{"formula": "the aqueous cleavage of the Si-H bond of SiH(GeH3)(OH)-H (a cluster model of SiGe) by HF", "case": "3 further explicit waters, etchant at 1 mol/L, associative path", "xc": "ωB97M-V/SMD//B3LYP-D4", "remark": "this method missed its lab check; in ωB97M-V/SMD it lies below a neighboring minimum, so is no barrier from that side", "ΔG‡(TS1) relative to separated reactants (Si–F formation + 2 H transfers, 25 °C) [kJ/mol]": 54.2}
{"formula": "the aqueous cleavage of the Ge-Si bond of Ge(OH)2-Si on an edge of a ten-atom cage cut from silicon and capped with H, as on a (100) face, with Si elsewhere (a cluster model of SiGe) by water", "case": "3 further explicit waters, in pure water, direct path with no adduct", "xc": "PBE0-D3(BJ)/SMD//B3LYP-D4", "remark": "this method missed its lab check; no saddle was found, so a constrained structure stands in for it", "ΔG_TS1 vs. isolated reactants (Ge-O forms, Ge-Si breaks, H transfer, 25 °C) [kJ/mol]": 127.8}
{"formula": "cleavage of the Si–Si bond in the Si cluster model SiF3-Si(OH)3 by aqueous F⁻", "case": "3 additional explicit water molecules, 1 M etchant, associative mechanism", "xc": "r2SCAN-D4/SMD//B3LYP-D4", "remark": "this method missed its lab check", "ΔG of TS1 for Si-F bond formation at 25 °C with respect to the separate reactants [kJ/mol]": -5.3, "free-energy difference at 25 °C (first intermediate, an adduct, minus separated reactants) [kJ/mol]": -39.7, "G_rel of the second TS (H transfer and Si–O bond formation, 25 °C, zero at the isolated reactants) [kJ/mol]": 26.5, "Gibbs energy ΔG of the 2nd intermediate (addition complex) relative to the infinitely separated reactants at 25 °C [kJ/mol]": 23.3, "Gibbs free energy of TS3 relative to separated reactants (Si–Si cleavage, 25 °C) [kJ/mol]": 66.3, "Gibbs energy at 25 °C of the third reaction intermediate (bond broken, new group bonded to the center) minus that of the separated reactants [kJ/mol]": 38.0}
{"formula": "oxidation of Si(SiH3)2(OH)-H at its Si-H bond by CH3C(O)OOH with added HF in aqueous solution (cluster model of Si)", "case": "stepwise oxidation by 1 molar preassociated etchant with 3 added explicit waters", "xc": "r2SCAN-D4/SMD//B3LYP-D4", "remark": "this method missed its lab check; in ωB97M-V/SMD it lies below a neighboring minimum, so is no barrier from that side", "G_rel of the Si–O bond-forming, H-transfer transition state TS1 (25 °C, zero at separated reactants) [kJ/mol]": 51.0}